Calculations on initially bare Si0.5Ge0.5(100), with buckled dimers (p(2×2)), after adsorbing 3.3 HCl per nm² (1.23 nm² surface cell) with r²SCAN+rVV10 (remark: from a provisional projection; one random arrangement of the alloy) yield a mean ICOHP of the intact back bonds to Ge, Si before the modification (surface Ge bonded to 1 H of the added atoms) of -4.74 eV and a mean ICOHP of the intact back bonds to Ge, Si after the modification (surface Ge bonded to 1 H of the added atoms) of -5.14 eV.